At the transition-state theory on HSE06-D3(BJ)//r2SCAN+rVV10 level, the reaction N-WCl4* + NH3 + NH3 → N-WCl3(NH2)* + NH3·HCl (co-reactant's ligand exchange; following N-H* + WCl5 → N-WCl4* + HCl; the grafted W is bonded to one N of the surface; one surface proton has also moved) on β-Si3N4(0001) surface with 6.0 NH2/nm² and 6.0 NH/nm² (1.50 nm² simulation cell) (remark: r2SCAN+rVV10 missed its lab check on barriers; the products lie above the transition state) shows a log10 of the rate constant of crossing the barrier in s⁻¹ (from the adsorbed state, 100 °C) of -2.7, a log10 of the rate constant of crossing the barrier in s⁻¹ (from the adsorbed state, 200 °C) of 0.4, a log10 of the rate constant of crossing the barrier in s⁻¹ (from the adsorbed state, 300 °C) of 2.5 and a log10 of the rate constant of crossing the barrier in s⁻¹ (from the adsorbed state, 400 °C) of 3.9.

According to transition-state theory on r2SCAN+rVV10, the etch step (*Ge)(*GeH)(*Si)Si(OH) + H2O(g) + H2O(g) → (*Ge)(*Si)Si(OH)2 + *GeH2 + H2O(g) (H2O breaking the Si-Ge dimer bond, with a second H2O as the proton's relay) on Si0.5Ge0.5(100)-(2×1):H (one H per dimer atom) (central Si, starting bonds to O/Si/Ge/Ge = 1.66/2.36/2.40/2.46 Å, dissociation of the 2.46 Å bond, 1.22 nm² per cell) (remark: this method missed its lab check on barriers; one random arrangement of the alloy; the saddle may be that of another motion) has a log10 of the rate constant of crossing the barrier in s⁻¹ (from the adsorbed state, 25 °C) of -3.6, a log10 of the rate constant of crossing the barrier in s⁻¹ (from the adsorbed state, 250 °C) of 2.7 and a log10 of the rate constant of crossing the barrier in s⁻¹ (from the adsorbed state, 600 °C) of 6.1.

At the transition-state theory on HSE06-D3(BJ)//r2SCAN+rVV10 level, the reaction SiCl4 → SiCl3* + Cl* (dissociative adsorption) on clean buckled-dimer Ge(100)-p(2×2) (1.28 nm² simulation cell) (remark: r2SCAN+rVV10 missed its lab check on barriers) shows a log10 of the rate constant of crossing the barrier in s⁻¹ (from the adsorbed state, 300 °C) of 8.4 and a log10 of the rate constant of crossing the barrier in s⁻¹ (from the adsorbed state, 400 °C) of 8.9.

According to transition-state theory on r2SCAN+rVV10, the reaction O-Zr(NMe2)(OH)2* + H2O → O-Zr(OH)3* + HNMe2 (co-reactant's ligand exchange; following O-H* + Zr(NMe2)4 → O-Zr(NMe2)3* + HNMe2 and then O-Zr(NMe2)3* + H2O → O-Zr(NMe2)2(OH)* + HNMe2 and then O-Zr(NMe2)2(OH)* + H2O → O-Zr(NMe2)(OH)2* + HNMe2; the grafted Zr is bonded to one O and one OH of the surface) on (101) surface of α-cristobalite SiO2 with 4.9 Q³ silanols per nm² (computational cell spanning 1.63 nm^2) (remark: this method missed its lab check on barriers) has a log10 of the rate constant of crossing the barrier in s⁻¹ (from the adsorbed state, 100 °C) of 9.6, a log10 of the rate constant of crossing the barrier in s⁻¹ (from the adsorbed state, 200 °C) of 10.4, a log10 of the rate constant of crossing the barrier in s⁻¹ (from the adsorbed state, 300 °C) of 11.0 and a log10 of the rate constant of crossing the barrier in s⁻¹ (from the adsorbed state, 400 °C) of 11.4.

According to transition-state theory on HSE06-D3(BJ)//r2SCAN+rVV10 with a ωB97M-V cluster correction, the reaction O-H* + Ta(NMe2)5 → O-Ta(NMe2)4* + HNMe2 (first ligand exchange) on Si(100)-2×1 slab with one OH on every dimer atom on one side of the row and one H on every dimer atom on the other (computational cell spanning 1.18 nm^2) (remark: r2SCAN+rVV10 missed its lab check on barriers) has a log10 of the rate constant of crossing the barrier in s⁻¹ (from the adsorbed state, 100 °C) of 11.6, a log10 of the rate constant of crossing the barrier in s⁻¹ (from the adsorbed state, 200 °C) of 11.7, a log10 of the rate constant of crossing the barrier in s⁻¹ (from the adsorbed state, 300 °C) of 11.8 and a log10 of the rate constant of crossing the barrier in s⁻¹ (from the adsorbed state, 400 °C) of 11.8.